Q: What does PBE0-D3(BJ) give for the gas-phase reaction AlHF2 → AlHF + F?
A: The initial-state Al-F bond length for the ligand that is lost is 1.639 Å, the total Wiberg-Mayer bond index to the leaving ligand is 0.66, the relaxed bond force constant k_relaxed for the bond that dissociates is 479 N/m, the net charge on the dissociating ligand in the undissociated reactant from Bader analysis is -0.87 e and the unrelaxed electronic dissociation energy is 642 kJ mol⁻¹.